Calculated properties

defect stannite ZnIn2Se4 (I-42m) was studied in PET-OMat-S (machine-learned potential), where its energy of formation equals -0.60 eV/atom.
Within PBE, B20 FeSi (remark: doubtful: it includes the strain energy of another functional's geometry) is found to have an energy of formation of -0.51 eV/atom. As measured, it has a formation enthalpy of -19 kcal/mol (298 K).